{"formula": "the reaction AlCpCl2* → AlCl2* + (Cp)* on Al-terminated RuAl(100)", "xc": "harmonic transition-state theory on RPBE//rev-vdW-DF2", "remark": "the saddle has no imaginary mode on a rigid slab; close to its periodic image, so may depend on the cell's size; the saddle is mainly another motion than the bond's breaking", "log10 of the rate constant of the forward reaction in s⁻¹ at 200 °C": 2.7, "log10 of the rate constant of the forward reaction in s⁻¹ at 300 °C": 4.3, "log10 of the rate constant of the forward reaction in s⁻¹ at 400 °C": 5.4, "log10 k_b (s⁻¹ per site, unit coverages) at 300 °C": 5.4, "log10 of the reactive sticking probability at 300 °C": -3.1}
{"formula": "the reaction Mo(HCl)N* → MoN* + HCl* on Mo/N-terminated β-Mo2N(001)", "xc": "harmonic transition-state theory on rev-vdW-DF2", "remark": "this method missed its lab check on barriers", "log10 of the rate constant of the forward reaction in s⁻¹ at 200 °C": 8.9, "log10 of the rate constant of the forward reaction in s⁻¹ at 300 °C": 9.5, "log10 of the rate constant of the forward reaction in s⁻¹ at 400 °C": 10.0, "log10 k_b (s⁻¹ per site, unit coverages) at 300 °C": 11.3}
{"formula": "the reaction BH2* → BH* + H* on Ir(211)", "xc": "harmonic transition-state theory on RPBE//rev-vdW-DF2", "log10 of the rate constant of the forward reaction in s⁻¹ at 200 °C": 13.0, "log10 of the rate constant of the forward reaction in s⁻¹ at 300 °C": 13.1, "log10 of the rate constant of the forward reaction in s⁻¹ at 400 °C": 13.1, "log10 k_b (s⁻¹ per site, unit coverages) at 300 °C": 5.5}
{"formula": "the reaction Rh(CH2CHCH2)* + H* → Rh* + CH3CHCH2* on Rh(111)", "xc": "harmonic transition-state theory on rev-vdW-DF2", "remark": "this method missed its lab check on barriers; the saddle is only one stage's, and another may be higher; DFT didn't follow the whole path", "base-10 logarithm of the per-site forward rate constant in s⁻¹ at 200 °C and unit coverages": 3.7, "base-10 logarithm of the per-site forward rate constant in s⁻¹ at 300 °C and unit coverages": 5.2, "base-10 logarithm of the per-site forward rate constant in s⁻¹ at 400 °C and unit coverages": 6.3, "log10 k_b (s⁻¹ per site, unit coverages) at 300 °C": 10.8}
{"formula": "elementary step Ta(CH3)3Cl2(ads) + Al(ads) → Ta(CH3)3Cl(ads) + AlCl(ads) on the Al-terminated (110) surface of Al3Ta", "xc": "harmonic transition-state theory on r²SCAN+rVV10//rev-vdW-DF2", "remark": "the same calculation in rev-vdW-DF2 missed its lab check on barriers; an adsorbed state has a lower form, perhaps behind a barrier; the path may rise further; only an estimate, as no saddle converged", "base-10 logarithm of the per-site forward rate constant in s⁻¹ at 200 °C and unit coverages": 9.0, "base-10 logarithm of the per-site forward rate constant in s⁻¹ at 300 °C and unit coverages": 9.3, "base-10 logarithm of the per-site forward rate constant in s⁻¹ at 400 °C and unit coverages": 9.6}
{"formula": "reaction Ni(dmap)* → Ni(CH3N(CH2)CH2CH(CH3)O)* + H* on Ni(111)", "case": "dmap: 1-dimethylamino-2-propoxide", "xc": "harmonic transition-state theory on optB88-vdW//rev-vdW-DF2", "remark": "the same calculation in rev-vdW-DF2 missed its lab check on barriers", "log10 of the rate constant of the forward reaction in s⁻¹ at 200 °C": 0.5, "log10 of the rate constant of the forward reaction in s⁻¹ at 300 °C": 2.6, "log10 of the rate constant of the forward reaction in s⁻¹ at 400 °C": 4.1, "log10 k_b (s⁻¹ per site, unit coverages) at 300 °C": 3.0}
{"formula": "AlH(CH3)2(a) → AlH(CH3)(a) + CH3(a), IrAl(110), Al/Ir termination", "xc": "harmonic transition-state theory on RPBE//rev-vdW-DF2", "remark": "a bond is so stretched that an adsorbate may be little more than its pieces; it probably has a faster way to split", "log10 of the rate constant of the forward reaction in s⁻¹ at 200 °C": 6.5, "log10 of the rate constant of the forward reaction in s⁻¹ at 300 °C": 7.4, "log10 of the rate constant of the forward reaction in s⁻¹ at 400 °C": 8.1, "log10 k_b (s⁻¹ per site, unit coverages) at 300 °C": 4.4}
{"formula": "elementary step acac* + H2O* -> Hacac* + OH* on the Mo(110) surface", "case": "Hacac: acetylacetone (enol), acac: acetylacetonate", "xc": "harmonic transition-state theory on RPBE//rev-vdW-DF2", "base-10 logarithm of the per-site forward rate constant in s⁻¹ at 200 °C and unit coverages": 7.6, "base-10 logarithm of the per-site forward rate constant in s⁻¹ at 300 °C and unit coverages": 8.1, "base-10 logarithm of the per-site forward rate constant in s⁻¹ at 400 °C and unit coverages": 8.5, "log10 k_b (s⁻¹ per site, unit coverages) at 300 °C": 10.7}
{"formula": "reaction Sc(N(CH3)2)* → Sc(CH3NCH2)* + H* on Al/Sc-terminated Al3Sc(111)", "xc": "harmonic transition-state theory on rev-vdW-DF2", "remark": "this method missed its lab check on barriers", "log10 of the rate constant of the forward reaction in s⁻¹ at 200 °C": 4.7, "log10 of the rate constant of the forward reaction in s⁻¹ at 300 °C": 6.2, "log10 of the rate constant of the forward reaction in s⁻¹ at 400 °C": 7.2, "log10 k_b (s⁻¹ per site, unit coverages) at 300 °C": 5.1}
{"formula": "elementary step BH2OH* + * → BH2* + OH* on Ru(0001)", "xc": "harmonic transition-state theory on optB88-vdW//rev-vdW-DF2", "remark": "the same calculation in rev-vdW-DF2 missed its lab check on barriers", "log10 of the rate constant of the forward reaction in s⁻¹ at 200 °C": -0.5, "log10 of the rate constant of the forward reaction in s⁻¹ at 300 °C": 1.9, "log10 of the rate constant of the forward reaction in s⁻¹ at 400 °C": 3.6, "log10 k_b (s⁻¹ per site, unit coverages) at 300 °C": 7.8, "log10 of the reactive sticking probability at 300 °C": 0.0}
{"formula": "the reaction TiF* + H* → Ti* + HF* on Al-terminated Al3Ti(110)", "xc": "harmonic transition-state theory on r²SCAN+rVV10//rev-vdW-DF2", "remark": "the same calculation in rev-vdW-DF2 missed its lab check on barriers; a lower minimum lies just before the saddle", "base-10 logarithm of the per-site forward rate constant in s⁻¹ at 200 °C and unit coverages": -13.6, "base-10 logarithm of the per-site forward rate constant in s⁻¹ at 300 °C and unit coverages": -8.8, "base-10 logarithm of the per-site forward rate constant in s⁻¹ at 400 °C and unit coverages": -5.5}
{"formula": "the reaction Al(CH3CH(CH2)CH3)3* → Al(CH3CH(CH2)CH3)2* + CH3CH(CH2)CH3* on Al-terminated θ-CuAl2(001) precovered with 2.7 CH3CH(CH2)CH3 per nm²", "case": "1.83 nm² cell", "xc": "harmonic transition-state theory on rev-vdW-DF2", "remark": "this method missed its lab check on clean surfaces' barriers; the layer rearranges into a higher form than its reference, and a lower one may exist; it may split as it lands; the search may have missed a lower arrangement of the layer; no saddle, as the path falls straight to the products; may be too fast, as any rise to the separated fragments isn't counted", "log10 of the rate constant of the forward reaction in s⁻¹ at 200 °C": 10.4, "log10 of the rate constant of the forward reaction in s⁻¹ at 300 °C": 10.8, "log10 of the rate constant of the forward reaction in s⁻¹ at 400 °C": 11.1}
{"formula": "Ti(CH3)Cl3* + AlCl3* ⟶ Ti(CH3)Cl2* + AlCl4* step at the Al-terminated γ-TiAl (110) slab", "xc": "harmonic transition-state theory on optB88-vdW//rev-vdW-DF2", "remark": "the same calculation in rev-vdW-DF2 missed its lab check on barriers; further bonds break past the saddle", "base-10 logarithm of the per-site forward rate constant in s⁻¹ at 200 °C and unit coverages": 5.0, "base-10 logarithm of the per-site forward rate constant in s⁻¹ at 300 °C and unit coverages": 6.3, "base-10 logarithm of the per-site forward rate constant in s⁻¹ at 400 °C and unit coverages": 7.3, "log10 k_b (s⁻¹ per site, unit coverages) at 300 °C": 12.5}
{"formula": "surface reaction W(CH3)2* + H* → W(CH3)* + CH4* on the Si-terminated (112) surface of tetragonal WSi2", "xc": "harmonic transition-state theory on optB88-vdW//rev-vdW-DF2", "remark": "the same calculation in rev-vdW-DF2 missed its lab check on barriers; a much lower path may exist", "base-10 logarithm of the per-site forward rate constant in s⁻¹ at 200 °C and unit coverages": 0.4, "base-10 logarithm of the per-site forward rate constant in s⁻¹ at 300 °C and unit coverages": 2.8, "base-10 logarithm of the per-site forward rate constant in s⁻¹ at 400 °C and unit coverages": 4.5, "log10 k_b (s⁻¹ per site, unit coverages) at 300 °C": 0.8}
{"formula": "Al–I bond cleavage AlI* → Al* + I* on the Al/Rh-terminated (110) face of RhAl", "xc": "harmonic transition-state theory on rev-vdW-DF2", "remark": "this method missed its lab check on barriers", "log10 of the rate constant of the forward reaction in s⁻¹ at 200 °C": 7.6, "log10 of the rate constant of the forward reaction in s⁻¹ at 300 °C": 8.4, "log10 of the rate constant of the forward reaction in s⁻¹ at 400 °C": 9.0, "log10 k_b (s⁻¹ per site, unit coverages) at 300 °C": 8.4, "log10 of the reactive sticking probability at 300 °C": 0.0}
{"formula": "the reaction Ti(N(CH3)2)2(NH2)Cl2* → Ti(N(CH3)2)2Cl2* + NH2* on N/Ti-terminated TiN(100)", "xc": "harmonic transition-state theory on optB88-vdW//rev-vdW-DF2", "remark": "the same calculation in rev-vdW-DF2 missed its lab check on barriers", "log10 of the rate constant of the forward reaction in s⁻¹ at 200 °C": 1.1, "log10 of the rate constant of the forward reaction in s⁻¹ at 300 °C": 3.2, "log10 of the rate constant of the forward reaction in s⁻¹ at 400 °C": 4.7, "log10 k_b (s⁻¹ per site, unit coverages) at 300 °C": 5.4}
{"formula": "transfer of SiI3 from adsorbed cyclo[C(CH2CH3)(SiI3)CHCHCHCH] to the Si-terminated (111) face of CoSi2 to leave an adsorbed EtCp ligand", "xc": "harmonic transition-state theory on rev-vdW-DF2", "remark": "this method missed its lab check on barriers", "log10 of the rate constant of the forward reaction in s⁻¹ at 200 °C": 4.3, "log10 of the rate constant of the forward reaction in s⁻¹ at 300 °C": 5.7, "log10 of the rate constant of the forward reaction in s⁻¹ at 400 °C": 6.7, "log10 k_b (s⁻¹ per site, unit coverages) at 300 °C": -6.5, "log10 of the reactive sticking probability at 300 °C": -6.2}
{"formula": "CHCCHCHCHC* → CHCCH* + CHCHC* reaction on silicon-terminated IrSi(011) (axes b < a < c)", "xc": "harmonic transition-state theory on RPBE//rev-vdW-DF2", "log10 of the rate constant of the forward reaction in s⁻¹ at 200 °C": -2.6, "log10 of the rate constant of the forward reaction in s⁻¹ at 300 °C": 0.1, "log10 of the rate constant of the forward reaction in s⁻¹ at 400 °C": 2.1, "log10 k_b (s⁻¹ per site, unit coverages) at 300 °C": 2.7}
{"formula": "the reaction Ti(N(CH3)2)2* + H* → Ti(N(CH3)2)* + HN(CH3)2* on Si-terminated C49-TiSi2(021) (axes a < c < b)", "xc": "harmonic transition-state theory on r²SCAN+rVV10//rev-vdW-DF2", "remark": "the same calculation in rev-vdW-DF2 missed its lab check on barriers; the saddle is only one stage's, and another may be higher; DFT didn't follow the whole path", "base-10 logarithm of the per-site forward rate constant in s⁻¹ at 200 °C and unit coverages": -2.3, "base-10 logarithm of the per-site forward rate constant in s⁻¹ at 300 °C and unit coverages": 0.6, "base-10 logarithm of the per-site forward rate constant in s⁻¹ at 400 °C and unit coverages": 2.7, "log10 k_b (s⁻¹ per site, unit coverages) at 300 °C": 3.1}
{"formula": "the reaction Al(CH2CHCH2)(N(CH3)2)* → Al(CH2CHCH2)* + N(CH3)2* on Al/Ni-terminated NiAl(110)", "xc": "harmonic transition-state theory on r²SCAN+rVV10//rev-vdW-DF2", "remark": "the same calculation in rev-vdW-DF2 missed its lab check on barriers; the saddle has no imaginary mode on a rigid slab", "log10 of the rate constant of the forward reaction in s⁻¹ at 200 °C": 2.7, "log10 of the rate constant of the forward reaction in s⁻¹ at 300 °C": 4.7, "log10 of the rate constant of the forward reaction in s⁻¹ at 400 °C": 6.0, "log10 k_b (s⁻¹ per site, unit coverages) at 300 °C": 11.2}
{"formula": "loss of one F atom from adsorbed SiFI3 to the Ni/Si-terminated NiSi(111) surface, leaving SiI3* and F*", "xc": "harmonic transition-state theory on rev-vdW-DF2", "remark": "this method missed its lab check on barriers; the path may rise further; only an estimate, as no saddle converged; further bonds break past the saddle", "log10 of the rate constant of the forward reaction in s⁻¹ at 200 °C": 9.4, "log10 of the rate constant of the forward reaction in s⁻¹ at 300 °C": 9.9, "log10 of the rate constant of the forward reaction in s⁻¹ at 400 °C": 10.3, "log10 k_b (s⁻¹ per site, unit coverages) at 300 °C": -4.4, "log10 of the reactive sticking probability at 300 °C": -1.5}
{"formula": "loss of one H atom from adsorbed CH3CHC to the Co/Si-terminated CoSi(100) surface, leaving CH2CHC* and H*", "xc": "harmonic transition-state theory on rev-vdW-DF2", "remark": "this method missed its lab check on barriers", "log10 of the rate constant of the forward reaction in s⁻¹ at 200 °C": 7.6, "log10 of the rate constant of the forward reaction in s⁻¹ at 300 °C": 8.4, "log10 of the rate constant of the forward reaction in s⁻¹ at 400 °C": 9.0, "log10 k_b (s⁻¹ per site, unit coverages) at 300 °C": 9.4}
{"formula": "surface reaction SiIOCH(CH2N(CH3)2)(CH3)(ads) → SiOCH(CH2N(CH3)2)(CH3)(ads) + I(ads) on δ-Ni2Si(100) (Ni termination, b < a < c setting)", "xc": "harmonic transition-state theory on r²SCAN+rVV10//rev-vdW-DF2", "remark": "the same calculation in rev-vdW-DF2 missed its lab check on barriers; the saddle is mainly another motion than the bond's breaking", "log10 of the rate constant of the forward reaction in s⁻¹ at 200 °C": 10.8, "log10 of the rate constant of the forward reaction in s⁻¹ at 300 °C": 11.1, "log10 of the rate constant of the forward reaction in s⁻¹ at 400 °C": 11.3, "log10 k_b (s⁻¹ per site, unit coverages) at 300 °C": 5.3}
{"formula": "SiBr2Cl(ads) → SiBrCl(ads) + Br(ads) on Si-terminated NbSi2(10-12)", "xc": "harmonic transition-state theory on r²SCAN+rVV10//rev-vdW-DF2", "remark": "the same calculation in rev-vdW-DF2 missed its lab check on barriers", "log10 of the rate constant of the forward reaction in s⁻¹ at 200 °C": 10.9, "log10 of the rate constant of the forward reaction in s⁻¹ at 300 °C": 11.2, "log10 of the rate constant of the forward reaction in s⁻¹ at 400 °C": 11.4, "log10 k_b (s⁻¹ per site, unit coverages) at 300 °C": 6.4}
{"formula": "the reaction SiH3CH3* → CH3* + SiH3* on Si-terminated TiSi(210) (axes b < c < a)", "xc": "harmonic transition-state theory on optB88-vdW//rev-vdW-DF2", "remark": "the same calculation in rev-vdW-DF2 missed its lab check on barriers", "log10 of the rate constant of the forward reaction in s⁻¹ at 200 °C": 0.2, "log10 of the rate constant of the forward reaction in s⁻¹ at 300 °C": 2.4, "log10 of the rate constant of the forward reaction in s⁻¹ at 400 °C": 3.9, "log10 k_b (s⁻¹ per site, unit coverages) at 300 °C": 6.6, "log10 of the reactive sticking probability at 300 °C": -5.1}
{"formula": "the reaction SiCl2N(CH3)2* → SiClN(CH3)2* + Cl* on Si-terminated tetragonal MoSi2(112)", "xc": "harmonic transition-state theory on rev-vdW-DF2", "remark": "this method missed its lab check on barriers", "log10 of the rate constant of the forward reaction in s⁻¹ at 200 °C": 10.6, "log10 of the rate constant of the forward reaction in s⁻¹ at 300 °C": 11.0, "log10 of the rate constant of the forward reaction in s⁻¹ at 400 °C": 11.3, "log10 k_b (s⁻¹ per site, unit coverages) at 300 °C": 9.7}
{"formula": "CH3NC* dissociation to CH2NC* + H* at the (0001) surface of cobalt", "xc": "harmonic transition-state theory on rev-vdW-DF2", "remark": "this method missed its lab check on barriers", "log10 of the rate constant of the forward reaction in s⁻¹ at 200 °C": 2.4, "log10 of the rate constant of the forward reaction in s⁻¹ at 300 °C": 4.0, "log10 of the rate constant of the forward reaction in s⁻¹ at 400 °C": 5.1, "log10 k_b (s⁻¹ per site, unit coverages) at 300 °C": 7.3}
{"formula": "elementary step CCCH2CHO* + * → CH2CHO* + C2* on W(110)", "xc": "harmonic transition-state theory on r²SCAN+rVV10//rev-vdW-DF2", "remark": "the same calculation in rev-vdW-DF2 missed its lab check on barriers", "log10 of the rate constant of the forward reaction in s⁻¹ at 200 °C": 6.8, "log10 of the rate constant of the forward reaction in s⁻¹ at 300 °C": 7.9, "log10 of the rate constant of the forward reaction in s⁻¹ at 400 °C": 8.7, "log10 k_b (s⁻¹ per site, unit coverages) at 300 °C": 2.3}
{"formula": "reaction cyclo[CH(SiH2)CHCHCHCH]* → cyclo[CH(SiH)CHCHCHCH]* + H* on Si-terminated ZrSi2(021) (axes c < a < b)", "xc": "harmonic transition-state theory on optB88-vdW//rev-vdW-DF2", "remark": "the same calculation in rev-vdW-DF2 missed its lab check on barriers", "log10 of the rate constant of the forward reaction in s⁻¹ at 200 °C": 7.8, "log10 of the rate constant of the forward reaction in s⁻¹ at 300 °C": 8.7, "log10 of the rate constant of the forward reaction in s⁻¹ at 400 °C": 9.4, "log10 k_b (s⁻¹ per site, unit coverages) at 300 °C": 6.9}
{"formula": "elementary step CH3CH* + * → CH3* + CH* on Cu(111)", "xc": "harmonic transition-state theory on rev-vdW-DF2", "remark": "this method missed its lab check on barriers", "log10 of the rate constant of the forward reaction in s⁻¹ at 200 °C": -1.1, "log10 of the rate constant of the forward reaction in s⁻¹ at 300 °C": 1.3, "log10 of the rate constant of the forward reaction in s⁻¹ at 400 °C": 3.0, "log10 k_b (s⁻¹ per site, unit coverages) at 300 °C": 7.7}
{"formula": "chain-breaking step C6* → CCCC* + C2* on the Al/Co-terminated CoAl(110) slab", "case": "chain-C6: a chain of bare carbon atoms", "xc": "harmonic transition-state theory on rev-vdW-DF2", "remark": "this method missed its lab check on barriers; the barrier may be too low, as DFT didn't follow the whole path", "log10 of the rate constant of the forward reaction in s⁻¹ at 200 °C": -2.6, "log10 of the rate constant of the forward reaction in s⁻¹ at 300 °C": -0.2, "log10 of the rate constant of the forward reaction in s⁻¹ at 400 °C": 1.5}
{"formula": "SiCl3CH2CHCH2_ad → SiCl2CH2CHCH2_ad + Cl_ad on PtSi (011) (Si-terminated, axes b < a < c)", "xc": "harmonic transition-state theory on optB88-vdW//rev-vdW-DF2", "remark": "the same calculation in rev-vdW-DF2 missed its lab check on barriers", "log10 of the rate constant of the forward reaction in s⁻¹ at 200 °C": 2.8, "log10 of the rate constant of the forward reaction in s⁻¹ at 300 °C": 4.6, "log10 of the rate constant of the forward reaction in s⁻¹ at 400 °C": 5.9, "log10 k_b (s⁻¹ per site, unit coverages) at 300 °C": -3.6, "log10 of the reactive sticking probability at 300 °C": -0.1}